First-principles data

Crystal; Space group; Case; Theory; Remark; Result
Ni₂AsBr; P-4m2, no. 115; +3.6% uniaxial strain parallel to [100]; AM05+U; -; "energy relative to the unstrained cell 5.597 meV/atom; uniaxial stress, positive in tension 2.910 GPa"
Hf₅Zr₂N₇; C2/m, no. 12; +2% equibiaxial strain in (010); PET-OMAD-S (machine-learned potential); -; "energy relative to the unstrained cell 12.94 meV/atom; mean in-plane stress, positive in tension 8.747 GPa"
ZrSnSe₄; -; 2D sheet, under an in-plane biaxial strain of +6%; DFT-r2SCAN; -; "energy relative to the unstrained cell 64.75 meV/atom; mean in-plane stress, positive in tension 3.545 N/m"
Na₂BaMgP₂O₈; P-3, no. 147; -2.25% equibiaxial strain in (0001); PET-MAD-S 1.6 (machine-learned potential); -; "energy relative to the unstrained cell 8.528 meV/atom; mean in-plane stress, positive in tension -5.221 GPa"
AlBN2; P3m1; -4.5% biaxial strain in the (0001) plane, other dimensions held; DFT-PBEsol; -; "energy relative to the unstrained cell 69.34 meV/atom; mean in-plane stress, positive in tension -33.02 GPa"
MgCdSSe; R3m; -2.4% uniaxial strain along [0001]; DFT-PBEsol; -; "energy relative to the unstrained cell 2.922 meV/atom; uniaxial stress, positive in tension -1.446 GPa"
CoPtNi; P3m1, no. 156; +1.5% uniaxial strain parallel to [11-20]; SevenNet-l3i5 (machine-learned potential); -; "energy relative to the unstrained cell 1.252 meV/atom; uniaxial stress, positive in tension 1.950 GPa"
AlB3N4; P-4m2; -3% biaxial strain in the (110) plane; PET-OMat-S (machine-learned potential); -; "energy relative to the unstrained cell 27.42 meV/atom; mean in-plane stress, positive in tension -21.63 GPa"
BaSrTi₂O₆; Cm, no. 8; shear strain of +1.8% between the [100] and [010] directions; rigid-ion Morse (force field); doubtful; "energy relative to the unstrained cell 0.680 meV/atom; shear stress 0.972 GPa"
Cd₂HgS₂Se; P3m1, no. 156; +1.6% equibiaxial strain in (0001); DFT-PBE; -; "energy relative to the unstrained cell 3.484 meV/atom; mean in-plane stress, positive in tension 1.348 GPa"
Fe₂RhCo; Cmcm, no. 63; -1.5% equibiaxial strain in (001); DFT-PBE; doubtful; energy relative to the unstrained cell 6.719 meV/atom
AlGaN₂; P3m1, no. 156; -3% equibiaxial strain in (11-20); DFT-r2SCAN; -; "energy relative to the unstrained cell 25.66 meV/atom; mean in-plane stress, positive in tension -12.57 GPa"